{"compound": "α-cristobalite SiO₂(101) surface with 4.9 single silanols/nm²", "system": "etch step (*O)3Si(CF3) + H2O(g) → (*O)3Si(OH) + CHF3(g) (H2O replacing CF3), simulation cell of 1.63 nm²", "method": "transition-state theory on r2SCAN+rVV10", "remark": "this method missed its lab check on barriers; a higher saddle may lie on the way", "log10 of the rate of crossing the barrier in s⁻¹ (from the gas at 1 Torr, per free site, 25 °C)": -14.6, "log10 of the rate of crossing the barrier in s⁻¹ (from the gas at 1 Torr, per free site, 250 °C)": -7.6, "log10 of the rate of crossing the barrier in s⁻¹ (from the gas at 1 Torr, per free site, 600 °C)": -3.8, "log10 of the rate constant of crossing the barrier in s⁻¹ (from the adsorbed state, 25 °C)": -13.3, "log10 of the rate constant of crossing the barrier in s⁻¹ (from the adsorbed state, 250 °C)": -2.6, "log10 of the rate constant of crossing the barrier in s⁻¹ (from the adsorbed state, 600 °C)": 3.0}
{"compound": "Si(111) covered by 1 ML H (one per top Si atom)", "system": "etch step (*Si)SiF3 + HF(g) → *SiH + SiF4(g) (HF breaking the last Si-Si back bond; once the site has reacted with 2 HF), surface area of 1.15 nm² per cell", "method": "transition-state theory on rev-vdW-DF2//r2SCAN+rVV10", "remark": "r2SCAN+rVV10 missed its lab check on barriers", "log10 of the rate of crossing the barrier in s⁻¹ (from the gas at 1 Torr, per free site, 25 °C)": -18.9, "log10 of the rate of crossing the barrier in s⁻¹ (from the gas at 1 Torr, per free site, 250 °C)": -9.7, "log10 of the rate of crossing the barrier in s⁻¹ (from the gas at 1 Torr, per free site, 600 °C)": -4.7, "log10 of the rate constant of crossing the barrier in s⁻¹ (from the adsorbed state, 25 °C)": -12.8, "log10 of the rate constant of crossing the barrier in s⁻¹ (from the adsorbed state, 250 °C)": -2.4}